initially bare Si(100), with buckled dimers (p(2×2)), after adding 10.2 Cl per nm², one impact of a neutral 15 eV Ar atom, incident along the normal, aimed at a point 0.1 Å from the highest Si atom, on a line that passes 1.85 Å from Cl 1.0 Å above the top and 0.10 Å from Si at the top, slab at 0 K, depths below the host's highest atom, negative above it by r2SCAN molecular dynamics (remark: one trajectory, not a mean) -> ΔE_pot at 1.3 fs -0.02 eV, ΔE_pot at 8.9 fs 0.09 eV, ΔE_pot at 16.7 fs 0.95 eV, ΔE_pot at 24.9 fs 4.28 eV, ΔE_pot at 35.9 fs 9.31 eV, ΔE_pot at 38.4 fs 9.31 eV
rearranged form of bare monoclinic HfO2(001), then modified (O replaced by 2 Br: 2.8 per nm²), recoil ejection of HfBr from the surface, kick along the outward normal to the group HfBr as a whole, which has 3 Hf-O and 1 Hf-Br bonds to the surface and whose Hf lies 2.47 Å below the highest atom, 1.06 nm² cell at 0 K, one trajectory after a recoil of 15.04 eV by r2SCAN molecular dynamics (remark: may be off, as the trajectory didn't conserve energy well) -> ΔE_pot at 190.48 fs 10.88 eV
initially bare Ge(100), with buckled dimers (p(2×2)), then modified (added HF: 6.3 per nm²), recoil ejection of GeF2 from the surface, kick along the outward normal to the group GeF2 as a whole, which has 2 Ge-Ge bonds to the surface and whose Ge lies 3.38 Å below the highest atom, 1.28 nm² cell at 0 K, one trajectory after a recoil of 3.928 eV by r2SCAN molecular dynamics -> ΔE_pot at 20.8 fs 0.65 eV, ΔE_pot at 43.3 fs 1.62 eV, ΔE_pot at 76.3 fs 2.61 eV, ΔE_pot at 142.3 fs 3.34 eV, ΔE_pot at 239.8 fs 3.12 eV, ΔE_pot at 314.8 fs 2.53 eV
Si0.5Ge0.5(100)-(2 × 1) with singly H-capped dimer atoms and 4.9 × 10¹⁴ cm⁻² of H replaced by Cl, recoil ejection of SiCl from the surface, single trajectory, recoil energy 7.965 eV, whole SiCl group kicked along the outward surface normal, 3 Si–Ge bonds to the surface, group's Si atom 2.03 Å below the topmost atom, 1.22 nm² cell, 0 K by r2SCAN molecular dynamics -> ΔE_pot at 120.3 fs 5.81 eV, ΔE_pot at 148.9 fs 5.91 eV, ΔE_pot at 181.9 fs 6.30 eV
HCl-modified a-InGaZnO4 (6.0 HCl per nm² added to the bare surface), recoil ejection of Cl from the surface, Cl atom 0.59 Å below the topmost atom, with 1 Cl-Zn bond to the surface, 5.093 eV recoil along the outward surface normal, 1.16 nm² cell, 0 K, single trajectory by r2SCAN molecular dynamics (remark: a learned potential made the glass) -> ΔE_pot at 10.3 fs 0.45 eV, ΔE_pot at 20.8 fs 1.24 eV, ΔE_pot at 32.8 fs 2.06 eV, ΔE_pot at 46.3 fs 2.73 eV, ΔE_pot at 62.8 fs 3.25 eV, ΔE_pot at 80.8 fs 3.53 eV
bare MgO(100), one impact of a neutral 25 eV H atom, incident along the normal, aimed at a point 0.1 Å from the highest Mg atom, on a line that passes 0.10 Å from Mg at the top and 0.09 Å from O 2.1 Å below the top, slab at 0 K, depths below the host's highest atom, negative above it by r2SCAN molecular dynamics (remark: the pseudopotentials make the closest collision's repulsion too high; one trajectory, not a mean) -> ΔE_pot at 5.6 fs 4.40 eV, ΔE_pot at 6.6 fs 0.11 eV, ΔE_pot at 7.6 fs 0.02 eV, ΔE_pot at 8.5 fs 0.22 eV, ΔE_pot at 9.5 fs 0.43 eV, ΔE_pot at 51 fs 1.72 eV
monolayer WS2, one impact of a neutral 25 eV Ar atom, θ = 0°, impact parameters 0.49 Å to the topmost S and 1.42 Å to W 1.6 Å below the top, T = 0 K, depth z positive into the slab from the highest host atom, z < 0 above it by r2SCAN molecular dynamics (remark: one trajectory, not a mean) -> ΔE_pot at 51.5 fs 14.53 eV, ΔE_pot at 70.4 fs 9.98 eV, ΔE_pot at 85.4 fs 12.46 eV, ΔE_pot at 99 fs 15.51 eV, ΔE_pot at 112.3 fs 15.99 eV, ΔE_pot at 152.8 fs 11.77 eV